First-principles data

crystal, system, functional, remark, barrier to migrate 10 Å from its lowest site [eV]
an extra Ru atom in amorphous La2O3, "charge +2, mean over cells", HSE06 on r2SCAN geometries, "not checked against measurements; a learned potential made the glass; a lower path may be missing; a saddle is unconfirmed; may be too low, as a lower state was found", 5.53
an extra Na atom in amorphous MgAl2O4, "charge +1, mean over cells", r2SCAN+rVV10 on r2SCAN geometries, not checked against measurements; a learned potential made the glass, 2.50
an extra Na atom in amorphous SiOₓ with x = 1.75, "charge +1, mean over cells", HSE06 on r2SCAN geometries, not checked against measurements; the glass is a bond-switching model, 0.64
Li interstitial defect in hydrogenated a-C with 36 at.% H, "charge 0, mean over cells", HSE06 on r2SCAN geometries, not checked against measurements; the glass is a bond-switching model; charge or spin leaves the guest in some cells, 1.40
single Mo interstitial in silicon-rich amorphous SiN:H with 13% H content, "charge 0, mean over cells", r²SCAN, not checked against measurements; the glass is a bond-switching model; a lower path may be missing, 4.19
gallium interstitial in methylated silica glass (SiCOH) with two methyls per three silicon atoms, "charge +1, mean over cells", PBEsol on r2SCAN geometries, not checked against measurements; the glass is a bond-switching model, 0.65
excess Ag atom in non-crystalline As2Se3, "charge 0, mean over cells", DD-PBE0 on r2SCAN geometries, not checked against measurements; a learned potential made the glass; charge or spin leaves the guest in some cells; the guest binds to a flaw of the glass in some cells, 0.62
ruthenium interstitial in methylated silica glass (SiCOH) with two methyls per three silicon atoms, "charge 0, mean over cells", r²SCAN, not checked against measurements; the glass is a bond-switching model; a saddle is unconfirmed; a lower path may be missing; an electronic state is unsure, 3.39
single Li interstitial in silicon-rich amorphous SiN:H with 13% H content, "charge +1, mean over cells", DD-PBE0 on r2SCAN geometries, not checked against measurements; the glass is a bond-switching model, 1.52
one additional Mg atom in a densified amorphous SiO2 network, "charge +2, mean over cells", r²SCAN, not checked against measurements; the glass is a bond-switching model, 1.28
extra Ru atom in phosphosilicate glass with one P to eight Si, "charge +1, mean over cells", r²SCAN, not checked against measurements; the glass is a bond-switching model, 1.05
excess La atom in non-crystalline Si2N2O, "charge +1, mean over cells", PBEsol on r2SCAN geometries, not checked against measurements; a learned potential made the glass; the guest binds to a flaw of the glass in some cells; a lower path may be missing, 5.85